DFT results

Crystal, Case, Method, Remark, Thermochemical threshold energy at 0 K [eV]
gas-phase dissociative ionization e⁻ + CoCl2(tmeda) → CoCl2 + tmeda⁺ + 2 e⁻, tmeda: tetramethylethylenediamine, B2GP-PLYP-D3(BJ)//ωB97X-D3(BJ), not checked against measurements, 9.36
gas-phase dissociative ionization e⁻ + MoCp(OH) → Mo(OH)⁺ + Cp + 2 e⁻, -, PBE0-D3(BJ)//ωB97X-D3(BJ), not checked against measurements, 11.53
SiHClI + Cl⁻ channel of DEA to gaseous SiHCl₂I, -, CCSD(T)//ωB97X-D3(BJ), not checked against measurements, 1.06
the gas-phase dissociative electron attachment e⁻ + WO(NMe2)2 → WO(NMe2) + NMe2⁻, -, B2GP-PLYP-D3(BJ)//ωB97X-D3(BJ), not checked against measurements, 3.99
gas-phase dissociative electron attachment e⁻ + Sn(nBu)Cl3 → Sn(nBu)Cl2⁻ + Cl, -, B2GP-PLYP-D3(BJ)//ωB97X-D3(BJ), not checked against measurements, 0.64
gas-phase dissociative ionization e⁻ + VEtCl3 → VEtCl2⁺ + Cl + 2 e⁻, -, r2SCAN-D4//ωB97X-D3(BJ), not checked against measurements, 11.52
gas-phase dissociative electron attachment e⁻ + Sb(vinyl)Cl2 → SbCl2⁻ + C2H3, -, PBE0-D3(BJ)//ωB97X-D3(BJ), not checked against measurements; a ground state's spin is unsure, 0.96
gas-phase dissociative electron attachment e⁻ + Mo(NtBu)2(OH)2 → Mo(NtBu)(OH)2⁻ + NtBu, -, ωB97M-V//ωB97X-D3(BJ), not checked against measurements, 3.45
gas-phase dissociative electron attachment e⁻ + ZnH(NEtMe) → ZnH⁻ + NEtMe, -, B2GP-PLYP-D3(BJ)//ωB97X-D3(BJ), not checked against measurements, 2.32
the gas-phase dissociative electron attachment e⁻ + BMe2Cl → BMe2⁻ + Cl, -, B2GP-PLYP-D3(BJ)//ωB97X-D3(BJ), not checked against measurements, 5.33
gas-phase ion-pair formation e⁻ + Al(NEt2)2 → Al(NEt2)⁺ + NEt2⁻ + e⁻, -, ωB97M-V//ωB97X-D3(BJ), not checked against measurements, 8.78
ionizing collision of an electron with a free InOF molecule producing InF + O⁺ + 2e, -, r2SCAN-D4//ωB97X-D3(BJ), not checked against measurements, 15.88
the gas-phase dissociative ionization e⁻ + AlCl(NH3) → Al(NH3)⁺ + Cl + 2 e⁻, -, PBE0-D3(BJ)//ωB97X-D3(BJ), not checked against measurements, 10.10
the gas-phase dissociative electron attachment e⁻ + Ta(iPr)F4 → Ta(iPr)F3 + F⁻, -, ωB97M-V//ωB97X-D3(BJ), not checked against measurements, 2.70
gas-phase dissociative electron attachment e⁻ + tBu-dad → (CH3)3CNCHCNC(CH3)3⁻ + H, "parent molecule: 1,4-di-tert-butyl-1,4-diazabutadiene", PBE0-D3(BJ)//ωB97X-D3(BJ), not checked against measurements, 2.87
the gas-phase dissociative electron attachment e⁻ + GaFBr → GaBr⁻ + F, -, ωB97M-V//ωB97X-D3(BJ), not checked against measurements, 2.80
the gas-phase dissociative ionization e⁻ + CoCl2(NH3) → CoCl(NH3)⁺ + Cl + 2 e⁻, -, PBE0-D3(BJ)//ωB97X-D3(BJ), not checked against measurements, 10.99
fragmentation of gaseous HCOOH into HCO and OH⁻ upon electron capture, parent molecule: formic acid, PBE0-D3(BJ)//ωB97X-D3(BJ), not checked against measurements, 3.05
the gas-phase dissociative ionization e⁻ + ZnMe2(NHMe2) → ZnMe2 + HNMe2⁺ + 2 e⁻, -, PBE0-D3(BJ)//ωB97X-D3(BJ), not checked against measurements, 8.42
the gas-phase dissociative ionization e⁻ + BH2(NMe3) → BH2 + NMe3⁺ + 2 e⁻, -, B2GP-PLYP-D3(BJ)//ωB97X-D3(BJ), not checked against measurements, 9.32
the gas-phase ion-pair formation e⁻ + SnCl4(SMe2) → SnCl3(SMe2)⁺ + Cl⁻ + e⁻, -, B2GP-PLYP-D3(BJ)//ωB97X-D3(BJ), not checked against measurements, 6.53
the gas-phase dissociative electron attachment e⁻ + InCl(NMe2) → In(NMe2) + Cl⁻, -, B2GP-PLYP-D3(BJ)//ωB97X-D3(BJ), not checked against measurements, -1.15
Cl⁻ + AlCl(OCH₂CF₃)⁺ (rearranged) ion-pair channel of gas-phase AlCl₂(OCH₂CF₃) under electron impact, -, PBE0-D3(BJ)//ωB97X-D3(BJ), not checked against measurements, 8.19
gas-phase dissociative ionization e⁻ + W(vinyl)Cl5 → WCl5⁺ + C2H3 + 2 e⁻, -, ωB97M-V//ωB97X-D3(BJ), not checked against measurements, 10.05
the gas-phase dissociative electron attachment e⁻ + IrCl(NH2) → Ir(NH2)⁻ + Cl, -, r2SCAN-D4//ωB97X-D3(BJ), not checked against measurements; a ground state's spin is unsure, 3.14
the gas-phase dissociative electron attachment e⁻ + MnOF → MnO + F⁻, -, r2SCAN-D4//ωB97X-D3(BJ), not checked against measurements, 1.34
ionizing collision of an electron with a free SF₅Br molecule producing SF₅ + Br⁺ + 2e, -, PBE0-D3(BJ)//ωB97X-D3(BJ), not checked against measurements, 13.55
the gas-phase dissociative electron attachment e⁻ + TaMeCl → TaMe + Cl⁻, -, B2GP-PLYP-D3(BJ)//ωB97X-D3(BJ), not checked against measurements; a ground state's spin is unsure, 1.28
the gas-phase dissociative ionization e⁻ + SnH3(NH2) → SnH3⁺ + NH2 + 2 e⁻, -, PBE0-D3(BJ)//ωB97X-D3(BJ), not checked against measurements, 10.65
CrOCl₂ + O⁻ channel of DEA to gaseous CrO₂Cl₂, -, CCSD(T)//ωB97X-D3(BJ), not checked against measurements; some of this molecule's thresholds have a large triples correction, 3.07
the gas-phase dissociative electron attachment e⁻ + Zr(NMe2)(OH)2 → Zr(OH)2 + NMe2⁻, -, r2SCAN-D4//ωB97X-D3(BJ), not checked against measurements; a ground state's spin is unsure, 3.47
gas-phase dissociative ionization e⁻ + CoCp(C2H4) → CoCp⁺ + C2H4 + 2 e⁻, -, r2SCAN-D4//ωB97X-D3(BJ), not checked against measurements, 8.94